Calculated properties

When GeSb2S4 (space group I-4m2) is calculated with optB88-vdW, the ΔE relative to R3m is 81.40 meV per atom.

When Cd2SeTe (space group P-4m2) is calculated with bond-order (force field), the ΔE relative to R3m is -8.98 meV per atom.

We ran r²SCAN on wurtzite silicon carbide (started as wurtzite) (remark: doubtful: it includes the strain energy of another functional's geometry) and found that its ΔE relative to R3m is 3.44 meV per atom.

When CdZnS2 (space group P3m1) is calculated with GGA-PBE (remark: doubtful: it includes the strain energy of another functional's geometry), the ΔE relative to R3m is 1.70 meV per atom.

We ran GGA-PBE on zinc-blende tin carbide (space group F-43m) and found that its ΔE relative to R3m is 0.00 meV per atom.

When SiSn (space group Pm-3m) is calculated with PET-MAD-S 1.6 (machine-learned potential), the ΔE relative to R3m is 474.2 meV per atom.

When MgCdTe2 (space group P-4m2) is calculated with GGA-PBE, the ΔE relative to R3m is 0.48 meV per atom.

When cubic strontium titanate is calculated with GGA-PBEsol, the ΔE relative to R3m is 0.04 meV per atom.

We ran MACE-MPA-0 (machine-learned potential) on 4H-ZnS (space group P63mc) and found that its ΔE relative to R3m is 0.05 meV per atom.

When germanium telluride (space group Pnma) is calculated with r²SCAN (remark: doubtful: it includes the strain energy of another functional's geometry), the ΔE relative to R3m is 23.45 meV per atom.

When MgAl2O4 (space group Cmcm) is calculated with rigid-ion Morse (force field), the ΔE relative to R3m is -13.52 meV per atom.

When MgZnO2 (space group R-3m) is calculated with r²SCAN (remark: doubtful: it includes the strain energy of another functional's geometry), the ΔE relative to R3m is -25.81 meV per atom.

We ran GGA-PBE on BiSb (space group F-43m) (remark: doubtful: it includes the strain energy of another functional's geometry) and found that its ΔE relative to R3m is 256.2 meV per atom.

We ran PBE+D3(BJ) on gamma-copper(I) iodide (space group F-43m) and found that its ΔE relative to R3m is -1.75 meV per atom.

When MgZnSe2 (space group R-3m) is calculated with GGA-PBE, the ΔE relative to R3m is 168.2 meV per atom.

We ran MACE-MPA-0 (machine-learned potential) on BiP (space group P-6m2) and found that its ΔE relative to R3m is 137.7 meV per atom.

When 4Hc-tantalum diselenide is calculated with r2SCAN+D3(BJ), the ΔE relative to R3m is 1.22 meV per atom.

We ran MACE-MPA-0 (machine-learned potential) on NaVS2 (space group P-3m1) and found that its ΔE relative to R3m is -8.90 meV per atom.

We ran DFT-LDA on germanium selenide (space group P63mc) and found that its ΔE relative to R3m is 183.7 meV per atom.

When rhombohedral potassium niobate (started as R3c) is calculated with GGA-PBE, the ΔE relative to R3m is -0.08 meV per atom.

We ran PET-MAD-S 1.6 (machine-learned potential) on indium monotelluride (space group P63/mmc) (remark: doubtful: it includes the strain energy of another functional's geometry) and found that its ΔE relative to R3m is 136.1 meV per atom.

We ran PET-MAD-S 1.6 (machine-learned potential) on bismuth arsenide (space group P63mc) and found that its ΔE relative to R3m is 212.6 meV per atom.

When LiSbS2 (space group I41/amd) is calculated with PET-MAD-S 1.6 (machine-learned potential), the ΔE relative to R3m is -117.1 meV per atom.